First-principles data

Sn4Pd5Ag6Cu (space group Fmm2)
functional: SevenNet-0 (machine-learned potential)
ΔHf: -0.23 eV per atom